BaSrLaHfO6 (Cm) / hybrid DFT (HSE06) (remark: doubtful: the cell and its end members may not have kept one structure) / energy of mixing ΔE_mix (reference states: Ba2LaHfO6 and Sr2LaHfO6, both in space group C2/m): 3.351 meV per atom